We ran LDA on PBEsol geometries on O atoms dispersed at random in the lattice interstices of cobalt aluminide (CoAl) (space group Pm-3m, #221) (concentration of 2.8 per 100 lattice sites, magnetic moments initialized parallel) (remark: the interstitials may not be on their most stable site) and found that its site-averaged absolute magnetic moment is 0.00 μ_B and its maximum magnitude of the on-site magnetic moment is 0.01 μ_B.